Simulation summary

monolayer GaSe-type AlS on a polar monolayer of CuInP2S6, √3×√3 on 1×1 cells, rotated by 30°, the polar layer strained to fit, the polar layer's dipole towards GaSe-type AlS, which lies on its side with the Cu by HSE06 on r2SCAN+rVV10 geometries (remark: not checked against measurements) -> valence band maximum relative to the vacuum above (at K in the supercell's folded zone) -6.528 eV, layer-resolved VBM weight (layer 1, numbered bottom to top) 100 %, layer-resolved VBM weight (layer 2, numbered bottom to top) 0.00 %, conduction band minimum relative to the vacuum above (at M in the supercell's folded zone) -3.933 eV, layer-projected weight of the conduction band minimum (CBM) on layer 1 from the bottom 3 %, layer-projected weight of the conduction band minimum (CBM) on layer 2 from the bottom 97 %
fcc Cu(111) / AlAu2-terminated P21/m AuAl(101) junction, listed from the bottom up, matched at 11:2 surface cells, strained by up to 2.1%, each crystal's close-packed rows turned from the last one's by 7° by r2SCAN (remark: an idealized interface) -> areal Bader charge density of the bottom Cu -0.8 e/nm², upper-AuAl net Bader charge per unit area 0.8 e/nm²
beta-Si3N4 (P63/m), vacancy of N, charge +2, spin 1/2, on the N site with 3 Si at a mean 1.73 Å, about Cs symmetry, nucleus: Si with 3 N at 1.68 Å, 3.49 Å from the atom with the most spin by HSE06 (remark: this charge is never the stable one; the isotropic part lacks core polarization) -> ²⁹Si Fermi contact term -86.8 MHz, anisotropic part b of the silicon-29 hyperfine interaction (where A∥ = a + 2b) -13.5 MHz
AlN(10-10) (clean surface), reacted HBr (split into Br (on Al) and H (on N)), coverage 1.08 per nm² by r2SCAN on r2SCAN+rVV10 geometries (remark: other products may be lower) -> adsorbate-induced vacuum level shift relative to the adsorbate-free surface 0.61 eV